Simulation summary

According to GGA-PBEsol, the band of the Ge-Si stretch of SiH2 bonded to Ge and Si (mixed with the motion of the slab's own bonds; one mode per cell) at the reacting site after the step Si2H6(g) → Si2H5* + H* (at the two atoms of one dimer (bare Si and bare Ge)) on clean 2×1-reconstructed Si(001) surface (2.4 nm² surface cell) (remark: not checked against measurements; the product may have lower forms) has an IR band intensity per simulation cell (electric field along the surface normal) of 0.1 km/mol. At the r2SCAN+rVV10 level, the band of the bend of OH bonded to Hf (2 modes per cell) at the reacting site after the step Hf-O-H* + SiH3(NiPr2) → Hf-O-SiH3* + HNiPr2 (earlier: HfCl4 binds at O-H and loses Cl as HCl, then H2O replaces the grafted group's Cl with OH, releasing HCl (three times)) on hydroxylated (101) face of α-cristobalite SiO2 with 4.9 OH nm⁻² present as single silanols (1.6 nm² surface cell) (remark: not checked against measurements; the product may have lower forms; less sure, as it couples to atoms that were held) shows an IR band intensity per simulation cell (electric field along the surface normal) of 32 km/mol.